Calculated properties

rev-vdW-DF2 gives the reaction Sc(Cp)* → Sc(cyclo[CCHCHCHCH])* + H* on Sc/Si-terminated ScSi(010) (axes c < a < b) (remark: the program warned about an electronic state) a length of the breaking C-H bond in the transition state of 1.70 Å, an imaginary frequency of the transition state (magnitude, rigid slab) of 1057 cm⁻¹, a net adsorbate charge at the transition state from Bader analysis of -0.46 e and a zero-point energy contribution to the forward activation barrier of -0.19 eV.
r²SCAN-D4//ωB97X-D3(BJ) gives the gas-phase dissociative electron attachment e⁻ + PGMEA → CH3OCH2CHCH3 + OAc⁻ (parent molecule: 1-methoxy-2-propyl acetate) (remark: not checked against measurements) a 0 K thermochemical threshold energy of 0.41 eV.
optB88-vdW//r²SCAN+rVV10 predicts that MoO2Cl2 adsorbed on a full inhibitor layer of pyridine (bound by pyridine → C5H4N* + ½ H2; 4.7 per nm²) on bare Cu(111) slab (simulation cell cross-section 1.48 nm²) (remark: not checked against measurements; the adsorbed precursor is ionized, so this holds only at about one per cell) has an adsorption energy of the intact molecule, negative when bound of -1.23 eV.
PBEsol (partly with r²SCAN force constants) + T-matrix and Boltzmann transport gives a Pt-for-C substitution in 3C-SiC [F4̄3m] (charge +2, defect conc. 1E20 cm-3, w/o free-carrier scattering) (remark: the same calculation in r2SCAN missed its lab check on dopants that give free carriers; the defect's scattering is probably a little low; from a small supercell, whose images affect the defect strongly) an avg. phonon-defect scattering rate (ΔIFC only, f = 2 THz) of 0.14 ns⁻¹, an avg. phonon-defect scattering rate (ΔIFC only, f = 3 THz) of 0.86 ns⁻¹, an avg. phonon-defect scattering rate (ΔIFC only, f = 4 THz) of 4.6 ns⁻¹, an avg. phonon-defect scattering rate (ΔIFC only, f = 6 THz) of 150 ns⁻¹, an avg. phonon-defect scattering rate (ΔIFC only, f = 8 THz) of 110 ns⁻¹ and an avg. phonon-defect scattering rate (ΔIFC only, f = 12 THz) of 81 ns⁻¹.
B3LYP-D4/C-PCM gives the cleavage of the In–O bond by aqueous HF₂⁻ in the In(OH)₂(H₂O)-OIn(OH)₂(H₂O) cluster model of In₂O₃ (3 additional explicit waters, etchant concentration 1 mol/L, via initial coordination of the entering group to the metal) (remark: this method missed its lab check; the metal has fewer neighbors than in many solids, so may react far more easily than its film; the metal may hold too few waters; ωB97M-V's barriers on metals are below measured ones; forms with a further bridge, which can be much lower, were left out) a free energy rise between the two structures that determine the ωB97M-V barrier (25 °C) of 29.3 kJ/mol.
r²SCAN ΔSCF on r²SCAN+rVV10 geometries predicts that a C atom (bonded to 3 C and Ru; one of 3 alike) of intact adsorbed (2,4-dimethylpentadienyl)(ethylcyclopentadienyl)ruthenium on dehydrated amorphous SiO₂ with strained, exposed Si sites and 1.4 free OH/nm² (surface coverage 0.69 nm⁻²) (remark: not checked against measurements; one small patch, and a learned potential made the glass; the surface is metastable, as it has a lower form) has a core-level C 1s binding-energy shift (relative to C bonded to 3 C and Ru in gaseous Ru(EtCp)(dmpd), 1.42, 1.43, 1.50 and 2.23 Å from its heavy neighbours) of 1.81 eV, an initial-state part of the C 1s shift (relative to C bonded to 3 C and Ru in gaseous Ru(EtCp)(dmpd), 1.42, 1.43, 1.50 and 2.23 Å from its heavy neighbours) of 2.44 eV and a final-state (screening) part of the C 1s shift (relative to C bonded to 3 C and Ru in gaseous Ru(EtCp)(dmpd), 1.42, 1.43, 1.50 and 2.23 Å from its heavy neighbours) of -0.63 eV.
PBE0-D3(BJ)//ωB97X-D3(BJ) gives the gas-phase dissociative ionization e⁻ + GeHI3 → GeI3⁺ + H + 2 e⁻ (remark: not checked against measurements) a 0 K thermochemical threshold energy of 10.43 eV.
r2SCAN predicts that a Ga atom (bonded to 5 O; 3.78 Å from the defect) at interstitial H (charge +1; as a hydroxyl; nearest metals In at 2.5 Å, In at 2.7 Å, In at 2.7 Å, In at 2.9 Å and In at 3.0 Å) in indium gallium oxide (amorphous, 3 In per 1 Ga) (remark: such values missed their lab check; a learned potential made the glass; includes a lasting rearrangement of the glass) has a ⁷¹Ga NMR quadrupolar coupling parameter C_Q of 8.7 MHz and an electric-field-gradient (EFG) asymmetry η of 0.48.
r²SCAN + a Boltzmann size-effect model predicts that tetragonal SrAg₂Si₂ [I4/mmm] (single-crystalline, (111) top surface, I ∥ [11̄0], specularity parameter p = 0 at all surfaces) (remark: not checked against measurements; its bulk resistivity comes from a calculation that missed its lab check) has a thin-film resistivity at 295 K and 5 nm thickness of 27.4 μΩ·cm, a thin-film resistivity at 295 K and 10 nm thickness of 19.8 μΩ·cm and a thin-film resistivity at 295 K and 20 nm thickness of 15.6 μΩ·cm.
RPBE//rev-vdW-DF2 predicts that the reaction RuCp2* → Ru(Cp)* + (Cp)* on Ru(0001) precovered with 1.9 (Cp) per nm² (cell cross-section 1.59 nm^2) (remark: DFT didn't follow the whole path; it binds differently on the clean surface; the clean surface's value is doubtful) has a change in transition-state energy from the clean surface, with both energies relative to the gas of 0.95 eV.
r2SCAN gives Si at the Cu/TiN coincidence phase boundary with (111) planes facing each other and Ti-terminated TiN (solute on the most compressed Cu site, one per 0.66 nm², 4:3 cell match, 30° rotation, TiN strain -2.4% and -2.4%) (remark: not checked against measurements; an idealized interface, with no sites tried inside the TiN) a segregation energy relative to a substitutional site in bulk Cu (negative = favorable segregation) of -0.04 eV.
r2SCAN predicts that amorphous Ta₄N with one added Mo atom (atom relaxed after insertion at the largest voids, unweighted mean over sites) (remark: a learned potential made the glass) has a Mo Bader charge at the local minimum of -0.55 e, a Mo Bader volume at the local minimum of 17.8 Å^3, a magnetic moment of Mo at its equilibrium site of 0.0 Bohr magnetons and a relaxed NN distance around Mo of 2.38 Å.